| compound | space group | method | remark | top zone-centre optical mode [cm-1] |
|---|---|---|---|---|
| Cu$_2$SiSeS$_3$ | P1, No. 1 | r²SCAN | without LO-TO splitting | 489 |